{"compound": "rutile F2Mg", "space_group": "P4_2/mnm", "system": "Pt on the Mg site", "method": "HSE06", "remark": "this charge state isn't settled", "nearest-neighbour distance d_NN of Pt (neighbour: F), charge +2 [Å]": 1.92, "displacement of Pt from the lattice site in charge state +2 [Å]": 0.00, "nearest-neighbour distance d_NN of Pt (neighbour: F), charge +1 [Å]": 1.97, "displacement of Pt from the lattice site in charge state +1 [Å]": 0.00, "nearest-neighbour distance d_NN of Pt (neighbour: F), charge 0 [Å]": 2.14, "displacement of Pt from the lattice site in charge state 0 [Å]": 0.00}